Simulation summary

1. Ca₃Mg₃Pd₅AuGa₆ [P31m], intermediate defect pair: PBEsol (remark: doubtful) pair interaction energy (negative = attractive) 0.065 eV
2. Sr₂TaNb₄CO₈ [Fmm2], intermediate defect pair: r2SCAN+SOC (remark: doubtful: it includes the strain energy of another functional's geometry) pair interaction energy (negative = attractive) 0.117 eV
3. AuSi₇C₈ [P1], intermediate defect pair: HSE06 (remark: doubtful: it includes the strain energy of another functional's geometry) pair interaction energy (negative = attractive) 0.473 eV
4. Ta₂PTe₇I₂ [P1], dopants close together: r2SCAN+D3(BJ) pair interaction energy (negative = attractive) -0.566 eV
5. Sr₉Al₈SnSi₁₈ [C2/m], dopants close together: MACE-MPA-0 (machine-learned potential) pair interaction energy (negative = attractive) 0.034 eV
6. Sc6Al2PO11 [P1], close pair: HSEsol (remark: doubtful: it includes the strain energy of another functional's geometry) pair interaction energy (negative = attractive) -3.744 eV
7. Sc₁₀TaGe₅ [C2/m], dopants close together: mBEEF (remark: doubtful: it includes the strain energy of another functional's geometry) pair interaction energy (negative = attractive) -0.291 eV
8. BGe₅N₈ [Cc], intermediate defect pair: PBEsol (remark: doubtful: the cell, or its vacuum, may be too small for this result) pair interaction energy (negative = attractive) -0.703 eV
9. InAlGa₆Sb₈ [Pm], intermediate defect pair: PBEsol pair interaction energy (negative = attractive) -0.002 eV
10. K₆Pt₃Ge₂C₁₆N₁₈ [P1], dopants close together: N12 (remark: doubtful: it includes the strain energy of another functional's geometry) pair interaction energy (negative = attractive) 0.022 eV